orthorhombic Pd6Ag5Bi (space group Cmmm), (010) facet, slab thickness = 6.2 Å by optB88-vdW (remark: doubtful) -> density of states within about 0.2 eV of the Fermi level 0.271 states/eV per atom
tetragonal CoPdNi2 (space group P4/mmm), (110) facet, slab thickness = 3.6 Å by r²SCAN -> density of states within about 0.2 eV of the Fermi level 1.241 states/eV per atom, largest spin moment on one atom 2.132 μB
orthorhombic MgPdGa (space group Pnma), (100) facet, slab thickness = 8.7 Å by r²SCAN+rVV10+SOC -> density of states within about 0.2 eV of the Fermi level 0.438 states/eV per atom
tetragonal SrIr2SnSb (space group P4/nmm), (100) facet, slab thickness = 6.6 Å by HSE12s -> density of states within about 0.2 eV of the Fermi level 0.449 states/eV per atom
tetragonal YTi2S4I (space group P4/mmm) by LDA -> density of states within about 0.2 eV of the Fermi level 0.631 states/eV per atom
tetragonal TaWSi4 (space group P4/mmm), (110) facet, slab thickness = 11.4 Å by PBEsol -> density of states within about 0.2 eV of the Fermi level 0.562 states/eV per atom
GdCuGa3 (space group I4mm), (100) surface, 4.1 Å film by HSE06 (remark: doubtful) -> density of states within about 0.2 eV of the Fermi level 0.264 states/eV per atom
rhombohedral Ca2Mg2Cu (space group R-3m), (11-20) facet, slab thickness = 5.2 Å by HISS -> density of states within about 0.2 eV of the Fermi level 0.564 states/eV per atom
CaMgBi, (100) film, about 9 Å thick (on the ordered crystal's own axes), with Ba for the outermost Ca by r²SCAN -> density of states within about 0.2 eV of the Fermi level 0.442 states/eV per atom
tetragonal U2SbN2 (space group I4/mmm), (101) facet, slab thickness = 3.6 Å by PBEsol -> density of states within about 0.2 eV of the Fermi level 2.247 states/eV per atom, spin polarisation near the Fermi level 99.43 %, largest spin moment on one atom 1.175 μB
tetragonal LuAg4 (space group I4/m), (100) facet, slab thickness = 9.9 Å by r²SCAN+SOC -> density of states within about 0.2 eV of the Fermi level 0.443 states/eV per atom
Sc2ZnN (space group Cmcm), (001) surface, 6.6 Å film by r²SCAN+D3(BJ) -> density of states within about 0.2 eV of the Fermi level 0.809 states/eV per atom